Calculated properties

Q: What does r²SCAN give for C4MnMo5N4Ru2 (#164) (distant dopant pair)?
A: The mean density of states in a window of roughly ±0.4 eV centred on EF is 0.562 states/eV per atom.

Task: estimate the SOGGA result for a neutral lutetium-site vacancy in LuMoO6Ra2 (#225) (40 atoms/cell).
Answer: mean density of states in a window of roughly ±0.4 eV centred on EF 0.137 states/eV per atom

Task: estimate the HSE06 result for substitutional titanium on the hafnium site in Hf2NbPd9 (#123) (1-in-4 replacement).
Answer: mean density of states in a window of roughly ±0.4 eV centred on EF 0.302 states/eV per atom, spin polarisation in the vicinity of the Fermi level 38.51 %, net spin magnetization integrated over the cell 2.387 Bohr magnetons and largest local spin magnetic moment μ_spin 1.316 Bohr magnetons

Q: What does revTPSS give for MoPt3 (#194)?
A: The mean density of states in a window of roughly ±0.4 eV centred on EF is 0.805 states/eV per atom.

Q: What does PBEsol give for substitutional zinc on the platinum site in In2Mg6Pt (#157) (1-in-6 replacement)?
A: The mean density of states in a window of roughly ±0.4 eV centred on EF is 0.363 states/eV per atom.

Q: What does PBEsol give for a neutral antimony-site vacancy in Sb2SeSn4Te (#42) (32 atoms/cell)?
A: The mean density of states in a window of roughly ±0.4 eV centred on EF is 0.401 states/eV per atom.

Q: What does HISS give for yttrium disilicide (#70)?
A: The mean density of states in a window of roughly ±0.4 eV centred on EF is 0.314 states/eV per atom.

Q: What does r²SCAN give for substitutional magnesium on the tantalum site in rocksalt tantalum carbide (1-in-16 replacement) (remark: doubtful)?
A: The mean density of states in a window of roughly ±0.4 eV centred on EF is 0.316 states/eV per atom.

Q: What does r²SCAN give for Mo substituting for V in A15 V3Ge (Pm-3n) (16.7% Mo)?
A: The mean density of states in a window of roughly ±0.4 eV centred on EF is 1.024 states/eV per atom.

Q: What does WC give for NbW (#129)?
A: The mean density of states in a window of roughly ±0.4 eV centred on EF is 0.683 states/eV per atom.

Q: What does HSE06 give for substitutional sulfur on the nitrogen site in AsCNTi3 (#164) (1-in-8 replacement)?
A: The mean density of states in a window of roughly ±0.4 eV centred on EF is 0.315 states/eV per atom.

Q: What does PBEsol give for C3HfNb2W (#160)?
A: The mean density of states in a window of roughly ±0.4 eV centred on EF is 0.365 states/eV per atom.